Calculated properties

| Crystal | Symmetry | Theory | Result |
|---|---|---|---|
| CaScCu2Ga2 | P-3m1, trigonal | r²SCAN | mean Bader basin volume (Ca) 14.8 Å³; mean Bader basin volume (Sc) 11.0 Å³; mean Bader basin volume (Cu) 20.0 Å³; mean Bader basin volume (Ga) 22.6 Å³ |
| La2PtCu2 | C2/m, monoclinic | r²SCAN | mean Bader basin volume (La) 23.7 Å³; mean Bader basin volume (Pt) 26.9 Å³; mean Bader basin volume (Cu) 20.9 Å³ |
| NiV9O15 | P-1, triclinic | r2SCAN+U | mean Bader basin volume (Ni) 8.7 Å³; mean Bader basin volume (V) 7.8 Å³; mean Bader basin volume (O) 11.5 Å³ |
| Sr8In2Ga | C2/m, monoclinic | r²SCAN | mean Bader basin volume (Sr) 28.0 Å³; mean Bader basin volume (In) 73.7 Å³; mean Bader basin volume (Ga) 71.9 Å³ |
| Li6Po2Se | I4/mmm | r²SCAN | mean Bader basin volume (Li) 4.1 Å³; mean Bader basin volume (Po) 63.4 Å³; mean Bader basin volume (Se) 51.9 Å³ |
| Sc2AgS | Cmcm | r²SCAN | mean Bader basin volume (Sc) 11.8 Å³; mean Bader basin volume (Ag) 28.0 Å³; mean Bader basin volume (S) 25.7 Å³ |
| Ir2SnGe | Pmmn, orthorhombic | r²SCAN | mean Bader basin volume (Ir) 20.1 Å³; mean Bader basin volume (Sn) 17.3 Å³; mean Bader basin volume (Ge) 12.6 Å³ |
| V5RuGa2 | P-4m2, tetragonal | r²SCAN | mean Bader basin volume (V) 11.4 Å³; mean Bader basin volume (Ru) 18.7 Å³; mean Bader basin volume (Ga) 15.3 Å³ |
| MnZn6Al | P4/mmm | r²SCAN | mean Bader basin volume (Mn) 13.0 Å³; mean Bader basin volume (Zn) 15.0 Å³; mean Bader basin volume (Al) 11.9 Å³ |
| La2Cu4AgGa3 | P-4m2 | r²SCAN | mean Bader basin volume (La) 22.2 Å³; mean Bader basin volume (Cu) 16.6 Å³; mean Bader basin volume (Ag) 20.2 Å³; mean Bader basin volume (Ga) 18.5 Å³ |
| Li2AgPuCl6 | R3, rhombohedral | r2SCAN+U | mean Bader basin volume (Li) 3.8 Å³; mean Bader basin volume (Ag) 20.6 Å³; mean Bader basin volume (Pu) 20.8 Å³; mean Bader basin volume (Cl) 30.6 Å³ |
| Sr9As4S15 | R3m | r2SCAN+rVV10 | mean Bader basin volume (Sr) 18.9 Å³; mean Bader basin volume (As) 20.6 Å³; mean Bader basin volume (S) 31.0 Å³ |
| MgIr4Sn6 | I-42m, tetragonal | r²SCAN | mean Bader basin volume (Mg) 7.6 Å³; mean Bader basin volume (Ir) 24.4 Å³; mean Bader basin volume (Sn) 21.2 Å³ |
| orthorhombic perovskite gadolinium orthogallate | - | r²SCAN | mean Bader basin volume (Gd) 13.8 Å³; mean Bader basin volume (Ga) 6.8 Å³; mean Bader basin volume (O) 11.8 Å³ |
| CdAl4As4Se | R3m, rhombohedral | r²SCAN | mean Bader basin volume (Cd) 21.8 Å³; mean Bader basin volume (Al) 7.5 Å³; mean Bader basin volume (As) 38.5 Å³; mean Bader basin volume (Se) 32.7 Å³ |
| zinc silicon arsenide (ZnSiAs2) | R3m, rhombohedral | r²SCAN | mean Bader basin volume (Zn) 15.2 Å³; mean Bader basin volume (Si) 16.0 Å³; mean Bader basin volume (As) 27.9 Å³ |
| Y2Au6In | C2/m, monoclinic | r²SCAN | mean Bader basin volume (Y) 14.0 Å³; mean Bader basin volume (Au) 22.8 Å³; mean Bader basin volume (In) 18.2 Å³ |
| CsUTe6 | Pnma, orthorhombic | r2SCAN+rVV10 | mean Bader basin volume (Cs) 39.7 Å³; mean Bader basin volume (U) 21.3 Å³; mean Bader basin volume (Te) 39.1 Å³ |
| C6H14Cl4N2Pd | P-1, triclinic | r2SCAN+rVV10 | mean Bader basin volume (N) 8.6 Å³; mean Bader basin volume (H) 5.0 Å³; mean Bader basin volume (Pd) 18.7 Å³; mean Bader basin volume (C) 8.0 Å³; mean Bader basin volume (Cl) 29.9 Å³ |
| HfRhPtAl | I-4m2 | r²SCAN | mean Bader basin volume (Hf) 12.1 Å³; mean Bader basin volume (Rh) 19.7 Å³; mean Bader basin volume (Pt) 23.3 Å³; mean Bader basin volume (Al) 7.9 Å³ |
| Ti3VZn2 | Cmmm, orthorhombic | r²SCAN | mean Bader basin volume (Ti) 12.5 Å³; mean Bader basin volume (V) 17.5 Å³; mean Bader basin volume (Zn) 19.2 Å³ |
| MnTi2NbO8 | Cmmm, orthorhombic | r2SCAN+U | mean Bader basin volume (Mn) 7.7 Å³; mean Bader basin volume (Ti) 6.9 Å³; mean Bader basin volume (Nb) 8.9 Å³; mean Bader basin volume (O) 12.5 Å³ |
| NbPt7 | C2/m, monoclinic | r²SCAN | mean Bader basin volume (Nb) 11.3 Å³; mean Bader basin volume (Pt) 16.1 Å³ |
| Ba2Pd2In3 | C2/m | r²SCAN | mean Bader basin volume (Ba) 29.4 Å³; mean Bader basin volume (Pd) 25.6 Å³; mean Bader basin volume (In) 27.6 Å³ |
| Hf2NbSe6 | C2/m, monoclinic | r2SCAN+rVV10 | mean Bader basin volume (Hf) 12.9 Å³; mean Bader basin volume (Nb) 13.7 Å³; mean Bader basin volume (Se) 30.4 Å³ |
| Y6OsI10 | P-1, triclinic | r2SCAN+rVV10 | mean Bader basin volume (Y) 16.9 Å³; mean Bader basin volume (Os) 40.0 Å³; mean Bader basin volume (I) 48.3 Å³ |
| TbFe6Sn6 | Cmcm, orthorhombic | r²SCAN | mean Bader basin volume (Tb) 16.9 Å³; mean Bader basin volume (Fe) 13.7 Å³; mean Bader basin volume (Sn) 21.4 Å³ |
| Ti2PTe | R3m, rhombohedral | r²SCAN | mean Bader basin volume (Ti) 10.8 Å³; mean Bader basin volume (P) 22.3 Å³; mean Bader basin volume (Te) 29.8 Å³ |
| MnNbS5 | P21/m, monoclinic | r2SCAN+rVV10 | mean Bader basin volume (Mn) 9.2 Å³; mean Bader basin volume (Nb) 11.7 Å³; mean Bader basin volume (S) 22.7 Å³ |
| NaZnInCl4 | P21/m, monoclinic | r2SCAN+rVV10 | mean Bader basin volume (Na) 9.7 Å³; mean Bader basin volume (Zn) 11.9 Å³; mean Bader basin volume (In) 30.2 Å³; mean Bader basin volume (Cl) 32.1 Å³ |
| BaSrCu2O4 | Amm2, orthorhombic | r2SCAN+U | mean Bader basin volume (Ba) 22.6 Å³; mean Bader basin volume (Sr) 17.5 Å³; mean Bader basin volume (Cu) 12.8 Å³; mean Bader basin volume (O) 14.5 Å³ |
| Y6Ru5Cu | Cmmm | r²SCAN | mean Bader basin volume (Y) 14.7 Å³; mean Bader basin volume (Ru) 25.5 Å³; mean Bader basin volume (Cu) 20.8 Å³ |